Q: What does WC give for Na2KSb (R3m)?
A: The calculated energy gap is 0.19 eV.
When Na2KSb (cubic, AlCu2Mn type, Fm-3m) is measured, the band gap is 1.0 eV (p-type).

Q: What does vdW-DF3-opt2 give for BiNi6Sb (Cmmm)?
A: The calculated energy gap is 0.00 eV.

Task: estimate the optB86b-vdW result for Al2InZnSr (Imm2) (at the lattice parameters of SrZnInGa2).
Answer: calculated energy gap 0.00 eV

Task: estimate the DSH result for LiAgTaNbO6 (R3).
Answer: calculated energy gap 4.77 eV

Task: estimate the hybrid DFT (HSE06) result for CaSrCs2I6 (Fm-3m).
Answer: calculated energy gap 4.65 eV

Q: What does hybrid DFT (HSE06) give for MgSiO3 (R32)?
A: The calculated energy gap is 7.19 eV.
Experimentally, MgSiO3 (enstatite, Pbca) has a band gap of 8.8 eV (300 K, normal-incidence specular reflectance).

Q: What does DFT-PBEsol give for scheelite-type TcRbO4 (I41/a)?
A: The calculated energy gap is 3.57 eV.

Q: What does hybrid DFT (HSE06) give for SnSrN2 (I-42d)?
A: The calculated energy gap is 2.27 eV.

Task: estimate the N12 result for Hf2NiS4 (Cm) (remark: doubtful: the gap is so narrow that the bands may be crossed or inverted).
Answer: calculated energy gap 0.09 eV

Q: What does EV93 give for Zn3S2Se (Cmc21)?
A: The calculated energy gap is 2.61 eV.

Q: What does rVV10 give for TaSn3S4Se4 (P3m1)?
A: The calculated energy gap is 0.00 eV.

Task: estimate the hybrid DFT (HSE06) result for Fr2K4I4BrCl (Cm).
Answer: calculated energy gap 4.57 eV

Q: What does HSE12 give for Zn2HfMg (Fm-3m)?
A: The calculated energy gap is 0.00 eV.

Q: What does r2SCAN+rVV10+SOC give for InTlCaBr4 (Cm)?
A: The calculated energy gap is 2.81 eV.

Q: What does DFT (LDA) give for chalcopyrite-type SnZnP2 ([110] axis strained uniaxially by -3%)?
A: The calculated energy gap is 0.52 eV.
Experiment gives SnZnP2 (chalcopyrite, I-42d) a band gap of 1.45 eV (300 K, direct, undoped).

Task: estimate the vdW-DF2 result for Ga3AlPt4Ge4 (P-43m) ([001] axis strained uniaxially by +2%).
Answer: calculated energy gap 0.00 eV